{"compound": "Ni6TaTe2", "space_group": "C2/m, No. 12", "system": "spin-paired calculation", "method": "r2SCAN", "theoretical band gap [eV]": 0.0}
{"compound": "Hf3Lu8Se18", "space_group": "C2, No. 5", "method": "HSE06", "theoretical band gap [eV]": 2.0}
{"compound": "sodium cerate", "space_group": "C2/c, No. 15", "method": "HSE06", "theoretical band gap [eV]": 4.4}
{"compound": "ZrBe4N4", "space_group": "P4/nbm, No. 125", "method": "r2SCAN", "theoretical band gap [eV]": 1.9}
{"compound": "LiCuO2", "space_group": "C2/m", "method": "HSEsol", "theoretical band gap [eV]": 2.4}
{"compound": "WCu2Te2Se2", "space_group": "Fmm2, No. 42", "method": "HSE06", "theoretical band gap [eV]": 1.3}
{"compound": "RhTlO3", "space_group": "Pnma, No. 62", "method": "HSE06", "theoretical band gap [eV]": 0.7}
{"compound": "InNbRu2", "space_group": "Fm-3m, No. 225", "method": "r2SCAN", "theoretical band gap [eV]": 0.0}
{"compound": "Al4Hg3Li6SiS14", "space_group": "P3, No. 143", "method": "r2SCAN", "theoretical band gap [eV]": 2.5}
{"compound": "SrCa5Cd2O8", "space_group": "Cmmm", "method": "HSE06", "theoretical band gap [eV]": 3.3}
{"compound": "Ti3H", "space_group": "R-3m, No. 166", "method": "r2SCAN", "theoretical band gap [eV]": 0.0}
{"compound": "Ti15PtO32", "space_group": "Fmmm, No. 69", "method": "r2SCAN", "theoretical band gap [eV]": 1.8}
{"compound": "Sm3Al3V2O12", "space_group": "Ia-3d", "method": "HSE06", "remark": "4f levels left out", "theoretical band gap [eV]": 3.2}
{"compound": "Bi12In19IrO48", "space_group": "P1", "method": "r²SCANh", "theoretical band gap [eV]": 2.3}
{"compound": "W8Cr7MnSr16O48", "space_group": "I4/m, No. 87", "method": "r²SCAN+U", "theoretical band gap [eV]": 0.0}
{"compound": "cupric chromate", "space_group": "P21, No. 4", "method": "r²SCAN+U+rVV10", "theoretical band gap [eV]": 1.7}
{"compound": "strontium sulphate", "space_group": "Cmcm, No. 63", "method": "HSE06", "theoretical band gap [eV]": 7.7}
{"compound": "Ba3Hf2O7", "space_group": "I4/mmm", "method": "HSE06", "theoretical band gap [eV]": 5.2}
{"compound": "zinc metaborate", "space_group": "I-42d, No. 122", "method": "r²SCAN+rVV10", "theoretical band gap [eV]": 4.2}
{"compound": "ThAl2CaO6", "space_group": "P21/m, No. 11", "method": "HSE06", "theoretical band gap [eV]": 6.3}
{"compound": "lanthanum sulfochloride", "space_group": "R-3m, No. 166", "method": "HSE06", "theoretical band gap [eV]": 4.2}
{"compound": "CaBe2As2", "space_group": "P-3m1", "method": "r2SCAN", "theoretical band gap [eV]": 1.0}
{"compound": "ordered Mg0.8Zn0.2O", "space_group": "Cmc21, No. 36", "method": "HSE06", "theoretical band gap [eV]": 4.4}
{"compound": "Sn2ThO4", "space_group": "I4/mmm, No. 139", "method": "HSE06", "theoretical band gap [eV]": 1.3}